DFT results

r²SCAN+rVV10 gives Nb2SiI2 (space group P-3m1, #164) a magnetic moment of 0.00 μB/atom.
r2SCAN gives Re3Zr4 (space group P6/mmm, #191) a magnetic moment of 0.00 μB/atom.